gas-phase reaction ZnCl(OPh) → ZnCl + OPh / a collision-limit estimate on ωB97M(2)//PBE0-D3(BJ) (remark: not checked against measurements) / upper bound on log10(k∞/s⁻¹) at 200 °C -13.9 / upper bound on log10(k∞/s⁻¹) at 300 °C -8.2 / upper bound on log10(k∞/s⁻¹) at 400 °C -4.3
reaction 2 Ni(CH2CHCH2)Cp(g) + SiCl4(g) + 4 H2(g) → Ni2Si(s) + 2 CpH(g) + 2 CH3CHCH2(g) + 4 HCl(g) / optB88-vdW//rev-vdW-DF2 (remark: this method missed its lab check, putting depositions too far uphill) / reaction energy (electronic) -0.38 eV / reaction Gibbs energy at 200 °C with all gaseous species at partial pressures of 1 bar -1.27 eV / reaction Gibbs energy at 300 °C with all gaseous species at partial pressures of 1 bar -1.52 eV / reaction Gibbs energy at 400 °C with all gaseous species at partial pressures of 1 bar -1.76 eV